compound & functional & remark & segregation energy from the same defect in bulk CuAl2 (negative if bound) [eV] \\
\hline
diffusion of the pair of substitutional Ti and a vacancy on Al sites along the (211) twin boundary in θ-CuAl2 & DFT (r2SCAN) & not checked against measurements & -0.27 \\